DFT results

A C atom (in C2H5; bonded to 3 H and C) of reacted AlEt3 (split into C4H10Al (on O) and C2H5 (on Si)) on non-crystalline SiO₂ carrying 4.1 Si-CH₃ terminations per nm² of surface (θ = 0.69 nm⁻²) was studied in HSE06 ΔSCF on r2SCAN+rVV10 geometries (remark: not checked against measurements; one small patch, and a learned potential made the glass; other products may be lower), where its C 1s binding energy shift relative to C bonded to 3 H and C in gas-phase AlEt3 equals -0.30 eV.
Within r2SCAN ΔSCF on r2SCAN+rVV10 geometries, a C atom (bonded to 3 H and C) of intact adsorbed EtCOOH on Al₂O₃(0001) (α phase, clean surface) (θ = 0.73 nm⁻²) (remark: not checked against measurements; at best metastable, as a reacted form is lower) is found to have a core-level C 1s binding-energy shift (relative to C bonded to 3 H and C in gaseous EtCOOH) of -0.10 eV, an initial-state part of the C 1s shift (relative to C bonded to 3 H and C in gaseous EtCOOH) of 1.03 eV and a final-state (screening) part of the C 1s shift (relative to C bonded to 3 H and C in gaseous EtCOOH) of -1.13 eV.
Within r2SCAN ΔSCF on r2SCAN+rVV10 geometries, a C atom (bonded to 2 H, N and C; C-N 1.48 Å, C-C 1.54 Å) of intact adsorbed trimethyl(pyrrolidino)silane on Ru(0001), with a quarter layer of O in hcp hollows (2×2) (coverage 0.99 per nm²) (remark: not checked against measurements; the hole is probably overscreened in this small cell) is found to have a core-level C 1s binding-energy shift (relative to C bonded to 2 H, N and C in gaseous SiMe3(NC4H8), after adding the adsorbate-free surface's work function) of -0.34 eV and a final-state (screening) part of the C 1s shift (relative to C bonded to 2 H, N and C in gaseous SiMe3(NC4H8), after adding the adsorbate-free surface's work function) of -1.64 eV.
A Cᵢ-Bi_Si pair in c-silicon (charge +1, atom: C with 3 Si at 1.74 to 1.81 Å, part of the defect) was studied in HSE06 ΔSCF on r2SCAN geometries (remark: such values missed their lab check; one k-point can split like atoms by about 0.3 eV), where its C 1s XPS chemical shift vs. C on the Si site (q = 0) equals -2.26 eV.
Within r2SCAN ΔSCF on r2SCAN+rVV10 geometries, a C atom (bonded to H, 2 C and Mg; one of 5 alike) of intact adsorbed MgCp2 on clean NiSi(010) (Pnma setting, b the shortest axis) (θ = 0.89 nm⁻²) (remark: not checked against measurements; the thin slab distorts; the surface is metastable, as it has a lower form; partly dissociated, with a bond stretched by over 18%; at best metastable, as a reacted form is lower; a charge-transfer final state, so the main line may lie higher) is found to have a core-level C 1s binding-energy shift (relative to C bonded to H, 2 C and Mg in gaseous MgCp2, after adding the adsorbate-free surface's work function) of -0.89 eV and a final-state (screening) part of the C 1s shift (relative to C bonded to H, 2 C and Mg in gaseous MgCp2, after adding the adsorbate-free surface's work function) of -1.59 eV.
A C atom (bonded to 3 H and In, and to Hf of the surface) of intact adsorbed InMe3 on bare (1̄11) surface of monoclinic HfO₂ (θ = 0.76 nm⁻²) was studied in r2SCAN ΔSCF on r2SCAN+rVV10 geometries (remark: not checked against measurements), where its C 1s XPS chemical shift vs. gas-phase In(CH3)3 (C bonded to 3 H and In) equals -0.77 eV, its initial-state part of the C 1s shift (relative to C bonded to 3 H and In in gaseous InMe3) equals 0.47 eV and its final-state (screening) part of the C 1s shift (relative to C bonded to 3 H and In in gaseous InMe3) equals -1.24 eV.
Within PBEsol ΔSCF on r2SCAN+rVV10 geometries, a C atom (bonded to 3 H and N; one of 3 alike) of intact adsorbed NMe3 on Mo(110)-(2×1) with 0.5 ML of O in threefold hollow sites (θ = 0.89 nm⁻²) (remark: not checked against measurements) is found to have a core-level C 1s binding-energy shift (relative to C bonded to 3 H and N in gaseous NMe3, after adding the adsorbate-free surface's work function) of -0.70 eV.
A C atom (in C3H7Cl2Si; bonded to 2 H and 2 C) of reacted Si(nPr)Cl3 (split into C3H7Cl2Si (on Ti) and Cl (on Ti)) on bare TiN(100) (coverage 0.86 per nm²) was studied in r2SCAN ΔSCF on r2SCAN+rVV10 geometries (remark: not checked against measurements; other products may be lower; the hole is probably overscreened in this small cell; a charge-transfer final state, so the main line may lie higher), where its core-level C 1s binding-energy shift (relative to C bonded to 2 H and 2 C in gaseous Si(nPr)Cl3, after adding the adsorbate-free surface's work function) equals -2.56 eV and its final-state (screening) part of the C 1s shift (relative to C bonded to 2 H and 2 C in gaseous Si(nPr)Cl3, after adding the adsorbate-free surface's work function) equals -1.35 eV.